{"formula": "clean RuAl(110) surface", "case": "surface Ru atom (bonded to 6 Al and 4 Ru, and to Hf and I of the adsorbate; 0.1 Å above the adsorbate-free surface's top heavy atom; one of 2 alike) beside intact adsorbed HfI4, coverage 1.00 per nm²", "xc": "PBEsol ΔSCF on r2SCAN+rVV10 geometries", "remark": "its lab check passed, but had no case like this; partly dissociated, with a bond stretched by over 18%", "Ru 3d5/2 CLS relative to the substrate component [eV]": 0.35}